First-principles data

In₂Nb₁₃ (P1̄, No. 2) by r2SCAN → plasma frequency ωp 2.39 eV, square root of the mean-square Fermi velocity 2.09 ×10⁵ m/s, interconnect figure of merit ρλ 19.8 ×10⁻¹⁶ Ω m², ħω_p,min 2.33 eV, ħω_p (max) 2.43 eV, product of resistivity and electron mean free path along the most favourable axis 19.2 ×10⁻¹⁶ Ω m²
Al₂Mo₃V₃ (R32, No. 155) by r2SCAN → absorption cross section per unit volume of a small sphere in water from 400 to 700 nm 9.2 μm²/μm³, absorption cross section per unit volume of a small sphere in water from 700 to 1350 nm 3.5 μm²/μm³